First-principles data

Calculations on a S interstitial ($\mathrm{S_{i}}$) in tetragonal silver gallium sulfide (in the growth that favours it most) with r2SCAN with HSE06 band edges yield a defect formation energy E^f for a mid-gap Fermi level of 1.57 eV.